DFT results

Task: estimate the rev-vdW-DF2 result for an adsorbed P atom on the Pd(100) surface (1.6 P/nm², most stable site).
Answer: vertical position of P above the clean surface's outermost atoms 0.67 angstrom, d_min(P–Pd) 2.22 angstrom and atoms-in-molecules (AIM) charge of phosphorus 0.37 e